First-principles data

The point defect Si(Ge) in Ge-IV (1 in 32) was studied in DFT-PBEsol (remark: doubtful: it includes the strain energy of another functional's geometry), where its substitution energy equals 0.21 eV.
Sn2GeSiO8 in #12 was studied in DFT-PBEsol, where its ΔEf equals -1.83 eV atom⁻¹.